DFT results

With HSE06, we obtain for near-interfacial O_i defect in an a-HfO₂/a-InGaZnO₄ stack (1.1 Å into the amorphous HfO2 from interface 2, bonded to 1 Hf + 1 O + 1 Zn at charge +2, bonded to 3 Hf at charge -2) (remark: one site in one model; a metastable level; the glass itself may hold the carrier; its depth differs with its charge; this method missed its lab check; includes rebonding) a vertical CTL (+1 → 0) referenced to the VBM of a-InGaZnO₄ of 2.74 eV, a lattice relaxation energy following the vertical +1 → 0 transition of 1.96 eV and a total mass-weighted displacement, +1/0 of 18.3 amu^½ Å.